Simulation summary

## a-SiO2 with 4.1 OH/nm², reaction O-H* + O-Mn(iPr-amd)* → (O)2Mn* + HiPr-amd (later ligand exchange; following O-H* + Mn(iPr-amd)2 → O-Mn(iPr-amd)* + HiPr-amd; the grafted Mn is bonded to one O and one OH of the surface; iPr-amd = N,N'-diisopropylacetamidinato), 1.45 nm² cell
ωB97M-V//r²SCAN+rVV10 results
remark: r2SCAN+rVV10 missed its lab check on barriers; a second program differs on some of this step's energies; one patch of a glass that a learned potential made
forward activation energy: 0.26 eV
reverse barrier from the adsorbed products: 0.65 eV
overall energy barrier including desorption (largest rise from any state to a later one): 2.00 eV